trigonal SrMnSnBr₆ [#163] / r2SCAN+U+rVV10 / electron mass (in the ab plane): 0.81 m_e / electron mass (along c): 0.58 m_e